{"formula": "pristine GaAs(110)", "case": "surface Ga atom (bonded to 3 As, and to C of the adsorbate; 0.2 Å below the adsorbate-free surface's top heavy atom) beside intact adsorbed AlEt3, adsorption density 0.74 nm⁻²", "xc": "HSE06 ΔSCF on r²SCAN+rVV10 geometries", "remark": "its lab check passed, but had no case like this; partly dissociated, with a bond stretched by over 18%", "Ga 2p3/2 BE shift from the substrate signal [eV]": -0.43}